Compound, Space group, Case, Method, Remark, Result
YAG (YAG), "Ia-3d, No. 230", K_i center, r2SCAN meta-GGA, this charge state isn't settled, "distance from the K atom to its nearest neighbour, O (charge 0) 2.17 Å"
rhombohedral BaTiO3, R3m, K on Ti's site, r2SCAN meta-GGA, -, "distance from the K atom to its nearest neighbour, O (charge +1) 2.34 Å; displacement of the K atom from the lattice site (charge +1) 0.51 Å; distance from the K atom to its nearest neighbour, O (charge -1) 2.34 Å; displacement of the K atom from the lattice site (charge -1) 0.47 Å; distance from the K atom to its nearest neighbour, O (charge -3) 2.30 Å; displacement of the K atom from the lattice site (charge -3) 0.09 Å"
HfZrO4 (HZO), "P-1, No. 2", "K_i center, an ordered alloy", HSE06 hybrid DFT, this charge state isn't settled, "distance from the K atom to its nearest neighbour, O (charge -1) 2.26 Å; distance from the K atom to its nearest neighbour, O (charge -2) 2.27 Å"